(11$\bar{2}$0)-oriented InTlLi$_{5}$ surface (space group R3m, No. 160), 6.8 Å thick | WC (remark: doubtful) | density of states within about 0.2 eV of the Fermi level: 0.494 states/eV per atom
(001)-oriented YP surface (space group Fm$\bar{3}$m, No. 225), 11.2 Å thick | GGA-PBEsol | density of states within about 0.2 eV of the Fermi level: 0.090 states/eV per atom
(100)-oriented Cu$_{2}$LaGe$_{2}$ surface (space group I4/mmm, No. 139), 8.4 Å thick | GGA-PBE | density of states within about 0.2 eV of the Fermi level: 0.510 states/eV per atom
Ni$_{3}$Pd (space group P2$_{1}$/m, No. 11) | GGA-PBEsol | density of states within about 0.2 eV of the Fermi level: 1.636 states/eV per atom | spin polarisation near the Fermi level: -78.83 % | largest spin moment on one atom: 0.697 μB
TiSSe (space group P3m1, No. 156), two-dimensional structure, 2L | optB88-vdW | density of states within about 0.2 eV of the Fermi level: 0.238 states/eV per atom
Si3C (space group Imm2), (110) surface, 16.1 Å film | DFT-LDA | density of states within about 0.2 eV of the Fermi level: 0.163 states/eV per atom
(010)-oriented AlTi surface (space group C2/m, No. 12), 10.2 Å thick | r²SCAN | density of states within about 0.2 eV of the Fermi level: 0.653 states/eV per atom
ThCr2Si2-type Ru$_{2}$BaAs$_{2}$ | r²SCAN | density of states within about 0.2 eV of the Fermi level: 0.328 states/eV per atom